{"formula": "Ga-Zn-O in the amorphous phase (Ga:Zn at. ratio 1:2)", "case": "Zn atom (bonded to 4 O; 3.87 Å from the defect) at interstitial H (charge -1; as a hydroxyl; nearest metals Zn at 2.4 Å, Zn at 2.5 Å, Zn at 2.6 Å, Zn at 2.6 Å and Ga at 3.2 Å)", "xc": "LAK on r2SCAN geometries", "remark": "such values missed their lab check; a learned potential made the glass; metals trap two of the electrons, and in HSE06 such forms are almost never as stable as charge +1; includes a lasting rearrangement of the glass", "⁶⁷Zn quadrupolar coupling constant C_Q [MHz]": 28.0}
{"formula": "amorphous In-Ga-Zn oxide (In:Ga:Zn = 1:1:2)", "case": "Zn atom (bonded to 4 O; 3.32 Å from the defect) at an O vacancy with one H 3.7 Å away (charge -1; as H on metal; the missing O was bonded to 2 Ga and 1 Zn; the metals nearest to the vacant site are Zn at 1.4 Å, In at 1.9 Å, Zn at 2.3 Å, Ga at 3.0 Å and Zn at 3.3 Å)", "xc": "LAK on r2SCAN geometries", "remark": "such values missed their lab check; a learned potential made the glass; metals trap two of the electrons, and in HSE06 such forms are almost never as stable as charge +1", "⁶⁷Zn quadrupolar coupling constant C_Q [MHz]": 26.6}
{"formula": "In-Zn-O in the amorphous phase (In:Zn at. ratio 1:2)", "case": "Zn atom (bonded to 4 O at 1.91 to 2.03 Å), defect-free, quenched sample 3", "xc": "DFT-r2SCAN", "remark": "such values missed their lab check; a learned potential made the glass", "⁶⁷Zn quadrupolar coupling constant C_Q [MHz]": 19.9, "quadrupolar asymmetry": 0.82}
{"formula": "amorphous In-Zn oxide (In:Zn = 1:3)", "case": "Zn atom (bonded to 4 O and 1 H; to 5 O without the defect; 1.80 Å from the defect) at an O vacancy holding one H (charge -1; as H on metal; the missing O was bonded to 1 In and 3 Zn; nearest metals Zn at 1.9 Å, Zn at 2.1 Å, Zn at 2.1 Å, In at 2.2 Å and Zn at 3.1 Å)", "xc": "HSE06 on r2SCAN geometries", "remark": "such values missed their lab check; a learned potential made the glass; it may ionize in a larger cell; metals trap two of the electrons, and in HSE06 such forms are almost never as stable as charge +1", "⁶⁷Zn quadrupolar coupling constant C_Q [MHz]": -12.4}
{"formula": "amorphous In-Ga-Zn oxide (In:Ga:Zn = 1:3:2)", "case": "Zn atom (with a share of the trapped electrons; neighbours O at 2.03, 2.10 and 2.16 Å; nearest metal Ga at 2.45 Å; 1.16 Å from the defect) at an O vacancy (charge 0; the missing O was bonded to 1 Ga and 3 Zn; nearest metals Zn at 1.2 Å, Ga at 1.4 Å, Zn at 3.0 Å, Zn at 3.2 Å and Ga at 3.2 Å)", "xc": "LAK on r2SCAN geometries", "remark": "such values missed their lab check; a learned potential made the glass; includes a lasting rearrangement of the glass", "⁶⁷Zn quadrupolar coupling constant C_Q [MHz]": -24.2, "quadrupolar asymmetry": 0.65}
{"formula": "amorphous phase of InGaZnO₄ (3 K/ps quench)", "case": "Zn atom (bonded to 5 O; 3.18 Å from the defect) at an O vacancy (charge +2; the missing O was bonded to 2 In and 1 Ga; nearest metals Ga at 2.3 Å, In at 2.5 Å, Zn at 2.6 Å, In at 2.9 Å and Zn at 3.2 Å)", "xc": "DFT-r2SCAN", "remark": "such values missed their lab check; a learned potential made the glass; includes a lasting rearrangement of the glass", "⁶⁷Zn quadrupolar coupling constant C_Q [MHz]": 21.1, "quadrupolar asymmetry": 0.82}
{"formula": "amorphous multicomponent oxide with In, Ga and Zn cations in a mole ratio of 2:1:3", "case": "Zn atom (bonded to 4 O; 3.65 Å from the defect) at an O vacancy holding one H (charge +1; as H on metal; the missing O was bonded to 1 In and 2 Zn; nearest metals Zn at 1.8 Å, In at 2.0 Å, Zn at 2.6 Å, Zn at 3.4 Å and Zn at 3.4 Å)", "xc": "HSE06 on r2SCAN geometries", "remark": "such values missed their lab check; a learned potential made the glass", "⁶⁷Zn quadrupolar coupling constant C_Q [MHz]": -24.3}
{"formula": "In-Zn-O in the amorphous phase (In:Zn at. ratio 1:5)", "case": "Zn atom (bonded to 4 O; 2.72 Å from the defect) at an O vacancy holding two H (charge +2; as one H on metal and a hydroxyl; the missing O was bonded to 4 Zn; nearest metals Zn at 1.9 Å, Zn at 2.0 Å, Zn at 2.2 Å, Zn at 2.4 Å and Zn at 2.7 Å)", "xc": "DFT-r2SCAN", "remark": "such values missed their lab check; a learned potential made the glass", "⁶⁷Zn quadrupolar coupling constant C_Q [MHz]": 9.5, "quadrupolar asymmetry": 0.59}
{"formula": "amorphous multicomponent oxide with In, Ga and Zn cations in a mole ratio of 1:1:4", "case": "Zn atom (bonded to 4 O at 1.91 to 2.08 Å), defect-free, quenched sample 6", "xc": "DFT-r2SCAN", "remark": "such values missed their lab check; a learned potential made the glass", "⁶⁷Zn quadrupolar coupling constant C_Q [MHz]": 22.3, "quadrupolar asymmetry": 0.31}
{"formula": "Ga-Zn-O in the amorphous phase (Ga:Zn at. ratio 1:5)", "case": "Zn atom (bonded to 4 O; 3.99 Å from the defect) at an O vacancy holding one H (charge -1; as H on metal; the missing O was bonded to 4 Zn; nearest metals Zn at 1.6 Å, Zn at 1.8 Å, Zn at 2.1 Å, Zn at 2.3 Å and Zn at 3.1 Å)", "xc": "HSE06 on r2SCAN geometries", "remark": "such values missed their lab check; a learned potential made the glass; it may ionize in a larger cell; metals trap two of the electrons, and in HSE06 such forms are almost never as stable as charge +1", "⁶⁷Zn quadrupolar coupling constant C_Q [MHz]": -22.0}
{"formula": "In-Zn-O in the amorphous phase (In:Zn at. ratio 5:1)", "case": "Zn atom (bonded to 5 O; 3.37 Å from the defect) at an O vacancy holding one H (charge -1; as H on metal; the missing O was bonded to 4 In; nearest metals In at 1.7 Å, In at 2.4 Å, In at 2.4 Å, In at 2.8 Å and Zn at 3.4 Å)", "xc": "HSE06 on r2SCAN geometries", "remark": "such values missed their lab check; a learned potential made the glass; metals trap two of the electrons, and in HSE06 such forms are almost never as stable as charge +1", "⁶⁷Zn quadrupolar coupling constant C_Q [MHz]": -29.5}
{"formula": "amorphous In-Ga-Zn oxide (In:Ga:Zn = 1:3:6)", "case": "Zn atom (bonded to 3 O; to 4 O without the defect; 1.97 Å from the defect) at an O vacancy holding one H (charge -1; as H on metal; the missing O was bonded to 1 Ga and 3 Zn; nearest metals Zn at 1.5 Å, Ga at 1.7 Å, Zn at 2.0 Å, Zn at 2.3 Å and Ga at 3.5 Å)", "xc": "DFT-r2SCAN", "remark": "such values missed their lab check; a learned potential made the glass; metals trap two of the electrons, and in HSE06 such forms are almost never as stable as charge +1", "⁶⁷Zn quadrupolar coupling constant C_Q [MHz]": 17.7, "quadrupolar asymmetry": 0.87}
{"formula": "amorphous Ga-Zn oxide (Ga:Zn = 2:1)", "case": "Zn atom (bonded to 4 O; 2.88 Å from the defect) at an O vacancy (charge +2; the missing O was bonded to 3 Ga; nearest metals Ga at 2.3 Å, Ga at 2.4 Å, Ga at 2.7 Å, Zn at 2.9 Å and Ga at 3.1 Å)", "xc": "DFT-r2SCAN", "remark": "such values missed their lab check; a learned potential made the glass; includes a lasting rearrangement of the glass", "⁶⁷Zn quadrupolar coupling constant C_Q [MHz]": 15.8, "quadrupolar asymmetry": 0.74}
{"formula": "amorphous multicomponent oxide with In, Ga and Zn cations in a mole ratio of 1:2:1", "case": "Zn atom (bonded to 4 O; 3.63 Å from the defect) at interstitial H (charge -1; as H on metal; nearest metals In at 1.7 Å, Ga at 2.5 Å, Ga at 3.1 Å, Ga at 3.1 Å and In at 3.2 Å)", "xc": "LAK on r2SCAN geometries", "remark": "such values missed their lab check; a learned potential made the glass; usually not the lowest form at this charge", "⁶⁷Zn quadrupolar coupling constant C_Q [MHz]": -25.7}
{"formula": "Ga-Zn-O in the amorphous phase (Ga:Zn at. ratio 1:1)", "case": "Zn atom (bonded to 4 O; 2.78 Å from the defect) at an O vacancy (charge 0; the missing O was bonded to 2 Ga and 1 Zn; nearest metals Ga at 1.2 Å, Ga at 1.6 Å, Zn at 2.1 Å, Zn at 2.8 Å and Ga at 3.2 Å)", "xc": "HSE06 on r2SCAN geometries", "remark": "such values missed their lab check; a learned potential made the glass; the sign means little, as η is near 1", "⁶⁷Zn quadrupolar coupling constant C_Q [MHz]": 17.2}
{"formula": "amorphous multicomponent oxide with In, Ga and Zn cations in a mole ratio of 5:1:6", "case": "Zn atom (bonded to 4 O; 3.34 Å from the defect) at an O vacancy (charge 0; the missing O was bonded to 1 In and 2 Zn; nearest metals In at 1.3 Å, Zn at 1.7 Å, Zn at 2.7 Å, Zn at 2.8 Å and Zn at 3.2 Å)", "xc": "HSE06 on r2SCAN geometries", "remark": "such values missed their lab check; a learned potential made the glass; includes a lasting rearrangement of the glass", "⁶⁷Zn quadrupolar coupling constant C_Q [MHz]": 32.0}